Computed values

CsMgBeBr$_{5}$ (space group P1, #1), on the lattice of CsMgBeCl5
functional: DD-RSH-CAM
calculated band gap: 7.36 eV

BaRh$_{2}$Ge$_{2}$ (space group I4/mmm, #139)
functional: WC
formation energy: -0.78 eV per atom